monoclinic CsNdP4O12 (P21); r2SCAN; stiffness matrix element C46 4.2 GPa
Ba4GeSiS8 (Pmc21); r²SCAN+rVV10 and r²SCAN; stiffness matrix element C11 83.6 GPa; stiffness matrix element C12 19.2 GPa; stiffness matrix element C13 28.8 GPa; stiffness matrix element C22 50.6 GPa; stiffness matrix element C23 32.1 GPa; stiffness matrix element C33 82.0 GPa